detailed balance with unit sticking on RPBE//rev-vdW-DF2 gives CO adsorbed on Al/Cu-terminated η2-CuAl(001) (axes b < c < a) (remark: the same calculation in rev-vdW-DF2 missed its lab check on binding energies) a common logarithm of the desorption rate coefficient k_des in s⁻¹ at 200 °C of 11.0, a common logarithm of the desorption rate coefficient k_des in s⁻¹ at 300 °C of 11.7 and a common logarithm of the desorption rate coefficient k_des in s⁻¹ at 400 °C of 12.1. HSE06 on r2SCAN geometries predicts that a Ga atom (bonded to 6 O; to 5 O without the defect; 3.27 Å from the defect) at an O vacancy holding one H (charge -1; as H on metal; the missing O was bonded to 3 Ga; nearest metals Ga at 1.9 Å, Ga at 2.1 Å, Ga at 2.2 Å, Ga at 3.2 Å and Ga at 3.3 Å) in a-In-Ga-O (cation ratio In:Ga = 1:5) (remark: such values missed their lab check; a learned potential made the glass; metals trap two of the electrons, and in HSE06 such forms are almost never as stable as charge +1) has a ⁷¹Ga quadrupole coupling constant (C_Q) of -15.0 MHz. harmonic transition-state theory on rev-vdW-DF2 gives the reaction RuF5* → RuF4* + F* on Ru/Si-terminated CsCl-type RuSi(110) precovered with 6.2 Cl per nm² (A = 0.97 nm²) (remark: this method missed its lab check on clean surfaces' barriers; the saddle has no imaginary mode on a rigid slab; the surface itself rearranges; the search may have missed a lower arrangement of the layer; may be too fast, as any rise to the separated fragments isn't counted) a log₁₀ of the reaction probability per gas-surface collision at 300 °C, without blocking by the layer of 0.0. rev-vdW-DF2 gives solid Fe(C13H12O) (C13H12O has SMILES [O-]C(CC[c-]1cccc1)=C1C=CC=C1) (molecular crystal, space group P21/c, 4 formula units per primitive cell) a crystal density of 1.682 g/cc and a length of the unique-axis lattice vector of 7.286 Å. DD-r2SCAN predicts that Li on Ga's site next to interstitial H in β-Ga2O3 in C2/m (on the Ga site with 4 O neighbours at a mean 1.84 Å, net spin 2 μB at charge +1 and 1 μB at charge 0) (remark: such values missed their lab check) has a structural relaxation energy of the q = +1 state from the atomic positions of the q = 0 state of 1.30 eV, a S (q = +1, from the q = 0 geometry) of 30, an effective vibrational quantum ħΩ at charge +1 along the generalized coordinate Q between charge states +1 and 0 of 38 meV, a structural relaxation energy of the q = 0 state from the atomic positions of the q = +1 state of 1.46 eV, a S (q = 0, from the q = +1 geometry) of 30 and an effective vibrational quantum ħΩ at charge 0 along the generalized coordinate Q between charge states +1 and 0 of 43 meV. TASK on r2SCAN+rVV10 geometries predicts that hexagonal 2H-WS2 (P63/mmc) with S sites 1% occupied by Sb (3.7×10²⁰ dopants/cm³) (layered bulk, periodic dopants (q = 0), undoped r2SCAN+rVV10 cell, w/o SOC) (remark: the same calculation in HSE06 missed its lab check) has a hole optical effective mass of 0.731 m₀ and an unscreened plasma energy ħω_p of 0.833 eV. r2SCAN with HSE06 band edges predicts that Li incorporated on the Ti sublattice (Li_Ti) in rhombohedral BaTiO3 (chemical potentials referenced to the elemental phases) (remark: not checked against measurements) has a midgap formation energy of 6.35 eV and an equilibrium charge state for a mid-gap Fermi level of -3 e. transition-state theory on r2SCAN+rVV10 gives the etch step (*O)3Si(NH2) + H2O(g) → (*O)2Si(NH2)(OH) + *OH (H2O breaking the Si-O back bond) on NH2-terminated α-cristobalite SiO2(101) at 4.9 NH2 nm⁻² (in-plane cell area of 1.63 nm²) (remark: this method missed its lab check on barriers; the surface is metastable, as it has a lower form) a log₁₀ of the barrier-crossing rate (s⁻¹ per free site) from the gas phase at 25 °C and 1 Torr of -16.5, a log₁₀ of the barrier-crossing rate (s⁻¹ per free site) from the gas phase at 250 °C and 1 Torr of -8.7, a log₁₀ of the barrier-crossing rate (s⁻¹ per free site) from the gas phase at 600 °C and 1 Torr of -4.4, a log10 of the rate constant in s⁻¹ for passage from the adsorbed state through the TS at 25 °C of -14.9, a log10 of the rate constant in s⁻¹ for passage from the adsorbed state through the TS at 250 °C of -3.6 and a log10 of the rate constant in s⁻¹ for passage from the adsorbed state through the TS at 600 °C of 2.4.